First-principles data

In8Ga16Al7SbO48 (space group No. 5), ISPIN = 1 by r2SCANh -> average volume per atom 11.2 Å^3/atom
CeRhIn (space group P-62m) by r²SCAN -> average volume per atom 22.3 Å^3/atom